DFT results

With DFT-r2SCAN, we obtain for manganese aluminum [P4/nmm] a net magnetic moment of 0.00 μB/atom.
With DFT-r2SCAN, we obtain for MnIr2Cu [P4/nmm] a net magnetic moment of 0.00 μB/atom.
With r2SCAN+U+rVV10, we obtain for Co8(HPO2Cl)(H2PO2)7Cl8·8H2O [P1] a net magnetic moment of 0.00 μB/atom.
With r2SCAN+rVV10, we obtain for GeZn15 [P-6m2] a net magnetic moment of 0.00 μB/atom.